monoclinic Ga$_{2}$O$_{3}$, Zn interstitial | HSE | nearest-neighbour Zn–O distance, charge state +2 1.82 Å
Pb2ZrTiO6 (R3m), interstitial Zn | r²SCAN | nearest-neighbour Zn–O distance, charge state +2 2.01 Å | nearest-neighbour Zn–O distance, charge state +1 2.01 Å | nearest-neighbour Zn–O distance, charge state 0 2.06 Å
B-Ta$_{2}$O$_{5}$ (C2/c), substitutional Zn on the Ta site | HSE | nearest-neighbour Zn–O distance, charge state -3 1.95 Å | distance of the Zn atom from the lattice site, charge -3 0.04 Å
LiNbO3-type LiTaO$_{3}$, substitutional Zn on the Li site | DD-RSH-CAM | nearest-neighbour Zn–O distance, charge state +1 2.01 Å | distance of the Zn atom from the lattice site, charge +1 0.02 Å | nearest-neighbour Zn–O distance, charge state 0 1.98 Å | distance of the Zn atom from the lattice site, charge 0 0.06 Å
HfZrO4 (Cmmm), Zn on Zr's site | r²SCAN | nearest-neighbour Zn–O distance, charge state +3 1.87 Å | distance of the Zn atom from the lattice site, charge +3 1.41 Å | nearest-neighbour Zn–O distance, charge state +2 1.88 Å | distance of the Zn atom from the lattice site, charge +2 1.21 Å | nearest-neighbour Zn–O distance, charge state -1 2.09 Å | distance of the Zn atom from the lattice site, charge -1 0.08 Å